Simulation summary

We ran rVV10 on Zr3S2Te4 [P3m1] (remark: without LO-TO splitting) and found that its highest Γ-point phonon frequency is 270 cm^-1.